DFT results

Calculations on quadruple perovskite CaCu$_{3}$Fe$_{4}$O$_{12}$ [Im-3, cubic] with r2SCAN+U yield a d ln M/d ln V of 0.19 and a bulk modulus B of 200 GPa.
Calculations on Sr$_{3}$LaTi$_{4}$O$_{12}$ (strontium lanthanum titanium oxide) [Amm2, orthorhombic] with r2SCAN+U yield a bulk resistivity times mean free path along the axis where the product is largest of 43.2 ×10⁻¹⁶ Ω m² and a current spin polarization of 100 %.
Calculations on Mg3Rh2Ga3 [Cmcm] with r2SCAN meta-GGA yield a width of the energy range where the principal components of Re ε differ in sign of 0.00 eV and a ⟨ε$_{2}$^inter⟩ (800–2500 nm) of 46.
Calculations on Cs$_{2}$Hg$_{3}$CdF$_{12}$ (cesium mercury cadmium fluoride) [R-3m, rhombohedral] with r2SCAN meta-GGA yield a volume of 20.8 Å^3/atom.
Calculations on intermetallic Zr$_{3}$Cu$_{2}$ [P4/mmm, tetragonal] with r2SCAN meta-GGA yield a mean Zr Bader volume of 18.2 Å3 and a mean Cu Bader volume of 19.1 Å3.
With r2SCAN meta-GGA, we obtain for CePt2B [P6222] an optical absorption per unit volume of a small spherical particle in water between 400 and 700 nm of 14 μm²/μm³ and an optical absorption per unit volume of a small spherical particle in water between 700 and 1350 nm of 4.9 μm²/μm³.
Calculations on RbDySnCl6 [P312] with r2SCAN+rVV10 yield a volume of 33.2 Å^3/atom.
Calculations on yttrium fluorosulfide [C2/m, monoclinic] with r2SCAN shifted to the HSE06 gap yield a photon energy hν at the 1 per micron onset of direct absorption of 4.46 eV, a computed optical absorption onset relative to E$_{g}$ of 0.53 eV, a photon energy hν at the 10 per micron onset of direct absorption of 4.80 eV, a direct absorption coefficient at 589 nm of 0.00 per μm and an ideal solar conversion efficiency of a 0.5 micron thick PV cell without phonon-assisted absorption of 0.0 %.
With r2SCAN meta-GGA, we obtain for BaMgAu2Ga2 [P-3m1] an E$_{f}$ of -0.64 eV/atom.
With r2SCAN meta-GGA, we obtain for Cu$_{2}$Ga$_{2}$IrNiTi$_{2}$ [P-4m2, tetragonal] an ε$_{1}$ at 633 nm of 7.2 and an imaginary part of the relative permittivity at 633 nm of 23.
With r2SCAN meta-GGA, we obtain for intermetallic Pt$_{2}$Ag$_{2}$Au$_{3}$ [C2/m, monoclinic] a density of states at the Fermi level with spin-orbit coupling of 0.36 per eV per atom.
With r2SCAN meta-GGA, we obtain for intermetallic Ru$_{2}$ZrIn [P4/mmm, tetragonal] a DOS at the Fermi level of 0.55 per eV per atom.